{"formula": "NiPd₃Te₆", "sg": "Cm, monoclinic", "case": "on the lattice of Pd3PtTe6", "xc": "r²SCAN", "D(E) averaged from about 0.2 eV below to about 0.2 eV above EF [states/eV per atom]": 0.409}
{"formula": "TaMo3", "sg": "Immm", "case": "-1% uniaxial strain along [001]", "xc": "GGA-PBEsol", "D(E) averaged from about 0.2 eV below to about 0.2 eV above EF [states/eV per atom]": 0.462, "average vF [10⁵ m/s]": 7.638, "E_strained − E_unstrained [meV/atom]": 1.520, "axial stress under uniaxial loading (tensile positive) [GPa]": -2.934}
{"formula": "Au₂CuPbSe₄", "sg": "I4̄2m, tetragonal", "xc": "optB88-vdW", "D(E) averaged from about 0.2 eV below to about 0.2 eV above EF [states/eV per atom]": 0.581}
{"formula": "Pb₂RuTaO₆", "sg": "P4/mmm, tetragonal", "xc": "LDA", "D(E) averaged from about 0.2 eV below to about 0.2 eV above EF [states/eV per atom]": 0.437, "spin polarization P close to the Fermi level [%]": -5.19, "largest single-site spin moment (m_max) [μ_B]": 0.180}